Simulation summary

In2GaAlSb4 [R3m]
functional: PBE0+SOC
computed E_g^dir: 0.758 eV

Cd2OS [Pnma]
functional: hybrid DFT (HSE06)
computed E_g^dir: 1.101 eV